DFT results

Calculations on the reaction Si-C + NH3 → Si-NH2 + H-C of one molecule with one Si-C bond in hydrogenated amorphous silicon carbonitride (SiCN:H) with 39% H (modelled as Si36N22C28H54) (at one 1.9 Å bond picked as typical, with the attacked Si bonded to 1 N and 3 C, and the leaving C to 1 H and 3 Si at angles of 104°, 110° and 121° to the bond) with r2SCAN+rVV10 (remark: not checked against measurements; the glass is a bond-switching model) yield a pre-reactive complex energy relative to the separated reactants (free molecule and empty glass) of 0.12 eV.